When the 8-formula-unit anatase TiO₂ cell containing 4 Y_Ti and 2 oxygen vacancies (V_O) (most stable configuration found, cell and ions fully relaxed, C2/c symmetry, ideal anatase axes (a ≤ b), single-domain response at fixed strain, T = 0 K) is calculated with PBEsol (remark: the same calculation in r2SCAN+rVV10 missed its lab check; the anatase cell is probably only metastable; the anatase cell is partly reconstructed), the mean static permittivity is 15.4, the static permittivity along a is 11.2, the static permittivity along b is 19.0 and the static permittivity along c is 16.1. When an In atom (bonded to 6 O; 3.47 Å from the defect) at interstitial H (charge -1; as H on metal; nearest metals Zn at 1.6 Å, Zn at 1.7 Å, In at 3.0 Å, Zn at 3.3 Å and In at 3.4 Å) in amorphous In-Zn oxide (In:Zn = 2:1) is calculated with r2SCAN (remark: such values missed their lab check, which had only other elements; a learned potential made the glass; usually not the lowest form at this charge), the quadrupole coupling C_Q of ¹¹⁵In is -215 MHz and the field-gradient asymmetry η is 0.22. When the point defect Feᵢ in magnesium oxide (at the chemical-potential limit giving the lowest formation energy, Δμ(Fe) = 0 eV (elemental reference)) is calculated with r²SCAN with HSE06 band edges (remark: a lower state may be missing; an unsure finite-size correction; not checked against measurements), the formation energy with Fermi level at valence band top (charge +3) is 0.26 eV. When the reaction (MeCp)* → cyclo[C(CH2)CHCHCHCH]* + H* on Pt(111) is calculated with harmonic transition-state theory on optB88-vdW//rev-vdW-DF2 (remark: the same calculation in rev-vdW-DF2 missed its lab check on barriers), the log10 of the forward rate constant in s⁻¹ (200 °C) is 5.5, the log10 of the forward rate constant in s⁻¹ (300 °C) is 6.9, the log10 of the forward rate constant in s⁻¹ (400 °C) is 7.9 and the log10 of the backward rate constant in s⁻¹ (300 °C, per site at unit coverages) is 3.7. We ran r²SCAN-D4/SMD//B3LYP-D4 on the wet-etch step in which H₃PO₄ in water breaks the Si-O bond of the SiO₂ cluster model Si(OSiH₃)(OH)₂-OSiH₃ (extra explicit waters: 3, etchant: 1 M, mechanism: associative) (remark: this method missed its lab check; the change with temperature is unreliable) and found that its log10 of the Eyring rate per bond in s⁻¹ (80 °C, 1 mol/L of etchant) is 2.0 and its log10 of the Eyring rate per bond in s⁻¹ (160 °C, 1 mol/L of etchant) is 1.9. When the gas-phase dissociative electron attachment e⁻ + SiH2Me2 → SiH2Me + CH3⁻ is calculated with PBE0-D3(BJ)//ωB97X-D3(BJ) (remark: not checked against measurements), the thermochemical threshold energy at 0 K is 3.77 eV. We ran B2GP-PLYP-D3(BJ)//ωB97X-D3(BJ) on Y(SH)₂(g) dissociating to Y(SH)(g) and SH(g) (remark: not checked against measurements) and found that its bond dissociation energy at 0 K is 3.64 eV. We ran RPBE + defect scattering theory on Pt on Ta's site in TaSi2 (P6222) (remark: not checked against measurements) and found that its residual resistivity in the dilute limit (averaged over directions) is 84.1 μΩ cm per at.%. We ran r²SCAN ΔSCF on HSE06 geometries on an O atom (bonded to 2 Si at 1.63 to 1.64 Å with an angle of 115°; 5.7 Å into the amorphous SiO2 from the interface at the C face (000-1) of 4H-SiC) in a stack of 4H-SiC substrate with its polar faces covered by nitrided SiO₂ (remark: atoms' shifts narrowly missed their lab check; one small model of the interface) and found that its core-level O 1s binding-energy shift (relative to the mean line inside the amorphous SiO2) is -0.05 eV. We ran RPBE//rev-vdW-DF2 on C₂H₆* → 2 CH₃* on Al/Rh-terminated RhAl(110) and found that its energy of the transition state relative to the gas-phase reactant is 2.95 eV. We ran r2SCAN on Na on Y's site in rhombohedral YOF (R-3m) (remark: this charge state isn't settled) and found that its Bader charge of the Na atom (defect charge +2) is 0.89 e and its Bader charge of the Na atom (defect charge +1) is 0.89 e. We ran r²SCAN+rVV10 on F-exchanged Si(100)-(2×1):H (one H per dimer atom) with 1.7 H per nm² converted to F (surface unit cell of 1.18 nm²) and found that its mean Bader charge (added F bonded to 1 Si) is -0.88 e and its mean F-Si bond length (added F bonded to 1 Si) is 1.612 Å.